DFT results

We ran PBEsol on Al substituting for Sn in Au8Sn (space group I4/mmm) (1 in 8) and found that its density of states within about 0.4 eV of the Fermi energy is 0.335 states/eV per atom.
When Ti_{Ta} (site 1 of 2) in 4Hc-tantalum diselenide (space group P63mc, No. 186) (site fraction 1/16) is calculated with LDA (remark: doubtful: the cells may differ in a second way, such as a distortion that only some of them made, so their differences needn't come from the stated change), the density of states within about 0.4 eV of the Fermi energy is 0.650 states/eV per atom.
When V_{Mg}⁰ in Al1 Ir1 Mg1 Rh1 (space group F-43m, No. 216) (supercell of 32 atoms) is calculated with HSE06, the density of states within about 0.4 eV of the Fermi energy is 0.287 states/eV per atom.
We ran PBEsol on Ge_{N}⁰ (site 2 of 2) in C3 Ge2 N3 Zr8 (space group P-3m1, No. 164) (supercell of 48 atoms) and found that its density of states within about 0.4 eV of the Fermi energy is 0.294 states/eV per atom.
We ran HSE06 on a neutral Pt vacancy (site 1 of 2) in Ba2Pt3 (space group C2/c) (30-atom cell) and found that its density of states within about 0.4 eV of the Fermi energy is 0.252 states/eV per atom.
When Rh_{Cr} in L12 CrPt3 (space group Pm-3m, No. 221) (site fraction 1/8) is calculated with r²SCAN+rVV10 (remark: doubtful), the density of states within about 0.4 eV of the Fermi energy is 1.134 states/eV per atom, the spin polarization ratio near the Fermi energy is 41.45 %, the total magnetization of the cell is 18.35 μB and the largest on-site spin moment is 3.147 μB.
We ran r²SCAN+D3(BJ)-ATM+SOC on ordered HfS0.25SeTe0.75 (space group P1, No. 1) and found that its density of states within about 0.4 eV of the Fermi energy is 0.187 states/eV per atom.
When Al1 O5 Ti2 (space group Cmcm, No. 63) is calculated with BLYP+U, the density of states within about 0.4 eV of the Fermi energy is 0.299 states/eV per atom.
When V2O3 (space group R-3) is calculated with PBEsol (remark: doubtful: the cells may be in different spin or electronic states, so their differences needn't come from the stated change), the density of states within about 0.4 eV of the Fermi energy is 0.686 states/eV per atom and the spin polarization ratio near the Fermi energy is 19.29 %.
When Ag_{Au} in Au1 P1 Sr1 (space group P-6m2, No. 187) (25% Ag substitution) is calculated with HSE03, the density of states within about 0.4 eV of the Fermi energy is 0.171 states/eV per atom.
When Ti_{Zr} in Ge2 Ni3 Zr1 (space group P63/mmc, No. 194) (site fraction 1/6) is calculated with PBEsol, the density of states within about 0.4 eV of the Fermi energy is 0.664 states/eV per atom.
We ran r²SCAN+D3(BJ) on Ge1 Si5 Ta1 Ti2 (space group P1, No. 1) and found that its density of states within about 0.4 eV of the Fermi energy is 0.288 states/eV per atom and its alloy formation enthalpy from the C222 parent compounds Ti2TaGe6 and Ti2TaSi6 is 10.52 meV atom⁻¹.
We ran r2SCAN on a neutral N vacancy (site 1 of 3) in Ga6N3P2As (space group Pm) (24-atom cell) and found that its density of states within about 0.4 eV of the Fermi energy is 0.111 states/eV per atom.
When a neutral Nb-on-Ta antisite (site 2 of 4) in Ta5Nb2MoC8 (space group C2/m) (32-atom cell) is calculated with r2SCAN, the density of states within about 0.4 eV of the Fermi energy is 0.310 states/eV per atom.
We ran r²SCAN+SOC on Ga_{Sn} in Cu1 Pd2 Sn1 (space group P4/mmm, No. 123) (site fraction 1/8) and found that its density of states within about 0.4 eV of the Fermi energy is 0.427 states/eV per atom.
We ran PBEsol on Hf_{La} in orthorhombic lanthanum ferrite (site fraction 1/8) and found that its density of states within about 0.4 eV of the Fermi energy is 0.542 states/eV per atom, its spin polarization ratio near the Fermi energy is -66.88 %, its total magnetization of the cell is 24.71 μB and its largest on-site spin moment is 2.981 μB.
We ran HSE06 on O substituting for N in MoN (space group Pm-3m) (1 in 12) and found that its density of states within about 0.4 eV of the Fermi energy is 0.282 states/eV per atom.
We ran PBEsol on Ga substituting for In (next to 3 Ag and 9 In) in Ag3In4Sn (space group P3m1) (1 in 16) (remark: doubtful) and found that its density of states within about 0.4 eV of the Fermi energy is 0.364 states/eV per atom.
When V_{Cu}⁰ in Cu1 Rh2 Sr3 (space group R-3c, No. 167) (supercell of 24 atoms) is calculated with HSE06, the density of states within about 0.4 eV of the Fermi energy is 0.396 states/eV per atom.
We ran r2SCAN on Al2 Ca1 Mg2 Tl4 (space group C2/m, No. 12) and found that its density of states within about 0.4 eV of the Fermi energy is 0.362 states/eV per atom.
We ran r2SCAN on P_{O} in NiAl2O4 (nickel aluminate) (space group I41/amd, No. 141) (site fraction 1/16) and found that its density of states within about 0.4 eV of the Fermi energy is 0.078 states/eV per atom, its spin polarization ratio near the Fermi energy is 36.94 %, its total magnetization of the cell is 7 μB and its largest on-site spin moment is 1.669 μB.
We ran r2SCAN on Co_{Ni} in In4 Mg1 Ni2 (space group R-3m, No. 166) (site fraction 1/8) and found that its density of states within about 0.4 eV of the Fermi energy is 0.500 states/eV per atom.
When a neutral Pd-on-Ti antisite (site 3 of 3) in Ti5Pd3 (space group P4/mmm) (32-atom cell) is calculated with r2SCAN, the density of states within about 0.4 eV of the Fermi energy is 0.991 states/eV per atom.
When V_{Pt}⁰ in Pt1 Rh2 (space group Pnma, No. 62) (supercell of 24 atoms) is calculated with BEEF-vdW, the density of states within about 0.4 eV of the Fermi energy is 1.601 states/eV per atom.
We ran r2SCAN on a neutral Au-on-Pd antisite in PdAuIn4 (space group P4/mmm) (24-atom cell) and found that its density of states within about 0.4 eV of the Fermi energy is 0.338 states/eV per atom.
When V_{Mo}⁰ (site 3 of 3) in ordered W0.25Mo0.75C (space group Pmn21, No. 31) (supercell of 32 atoms) is calculated with r2SCAN, the density of states within about 0.4 eV of the Fermi energy is 0.245 states/eV per atom.
We ran LDA on Hf_{Sc} (next to 4 Au and 4 Cu) in Au2 Cu1 Sc3 (space group P-3m1, No. 164) (16.7% Hf substitution) and found that its density of states within about 0.4 eV of the Fermi energy is 0.909 states/eV per atom.
When Au1 Cu3 (space group I4/mmm, No. 139) is calculated with PBEsol, the density of states within about 0.4 eV of the Fermi energy is 0.297 states/eV per atom.
When Nb14 Pt1 Sn1 (space group Cmmm, No. 65) is calculated with r²SCAN+rVV10, the density of states within about 0.4 eV of the Fermi energy is 0.973 states/eV per atom.
When ordered Na0.5Li0.5BaNb2O6 (space group I4/mmm, No. 139) is calculated with r2SCAN, the density of states within about 0.4 eV of the Fermi energy is 0.179 states/eV per atom.
When Ag_{Mg} in Ba1 Mg1 Zn2 (space group R-3m, No. 166) (12.5% Ag substitution) is calculated with PBEsol, the density of states within about 0.4 eV of the Fermi energy is 0.707 states/eV per atom.
When Li_{Ag} in Ag1 Mg2 Sc3 (space group P4/mmm, No. 123) (25% Li substitution) is calculated with HSE06, the density of states within about 0.4 eV of the Fermi energy is 0.684 states/eV per atom.